EuTe in Fm-3m
functional: SCAN
magnetic moment: 3.5 Bohr magnetons per atom

orthorhombic FeNi4PdPt2 in Pmmm
functional: DFT-LDA
magnetic moment: 0.7 Bohr magnetons per atom

tetragonal CoCs2O7P2 in P-42_1m
functional: PBE+U
magnetic moment: 0.0 Bohr magnetons per atom

hexagonal CrPb in P6_3/mmc, on the lattice of CrSb
functional: DFT-LDA
magnetic moment: 1.4 Bohr magnetons per atom

Te2V, nanosheet
functional: DFT-LDA
magnetic moment: 0.0 Bohr magnetons per atom

orthorhombic Co2NiRu in Cmmm
functional: DFT (PBEsol)
magnetic moment: 0.8 Bohr magnetons per atom

trigonal Co4Fe3Ni2Si3 in P-3m1, +1% biaxial strain in the (0001) plane
functional: DFT (PBE)
magnetic moment: 1.2 Bohr magnetons per atom

tetragonal Ag2HgO7V2 in P-42_1m
functional: DFT (r2SCAN)
magnetic moment: 0.0 Bohr magnetons per atom

monoclinic Na2NiO4V in C2/m
functional: DFT-LDA
magnetic moment: 0.3 Bohr magnetons per atom

MnNi2Au in Pmm2
functional: LDA (VWN)
magnetic moment: 1.1 Bohr magnetons per atom

rhombohedral MnSe3Sn in R3, -2% uniaxial strain along [0001]
functional: DFT (r2SCAN)
magnetic moment: 0.8 Bohr magnetons per atom

Cs2CrOF4 in Cmcm
functional: PBE+U
magnetic moment: 0.2 Bohr magnetons per atom

monoclinic CrNa6O7Ti in Pc
functional: DFT (r2SCAN)
magnetic moment: 0.1 Bohr magnetons per atom

orthorhombic Cu3Mn in Pmmm
functional: DFT (r2SCAN)
remark: not the ground state
magnetic moment: 1.0 Bohr magnetons per atom

Co2PdNi4 in R-3m
functional: DFT (PBE)
remark: doubtful
magnetic moment: 0.9 Bohr magnetons per atom

stannite-type Cu2FeSe4Sn, +1.5% biaxial strain in the (001) plane, other dimensions held
functional: HSE03
magnetic moment: 0.0 Bohr magnetons per atom